[GGA-PBEsol] tantalum tungsten oxide TaWO5 (Amm2), (100)-plane biaxial strain: +3% (remark: doubtful): energy relative to the unstrained cell = 40.73 meV/atom